DFT results

When O-vacancy defect in low-density a-InGaZnO4 (5.24 g cm⁻³) (averaged over samples) is calculated with DD-PBE0 (remark: a learned potential made the glass; not checked against measurements), the transition level below conduction band (+2/0, between each charge's most stable site) is 0.49 eV.